Formula, Symmetry, Theory, Voigt–Reuss–Hill shear modulus [GPa], E_Hill [GPa], Highest phonon frequency at q = 0 for the cell used in the calculation [cm^-1], Energy relative to the composition-weighted average of KNa₂H₃ and RbNa₂H₃ in their Immm forms [meV per atom], νH, Longitudinal sound velocity vl (polycrystalline) [km/s]
monoclinic RbKNa₄H₆, C2/m, DFT-PBEsol, 12.61, 30.62, 916.7, 1.272, 0.214, 4.439